{"formula": "underdense amorphous InGaZnO4 of density 5.53 g/cm³", "case": "In atom (bonded to 6 O at 2.08 to 2.43 Å), non-defective cell, melt-quench realization 3", "xc": "HSE06 on r2SCAN geometries", "remark": "such values missed their lab check, which had only other elements; a learned potential made the glass", "indium-115 quadrupolar coupling C_Q [MHz]": 298}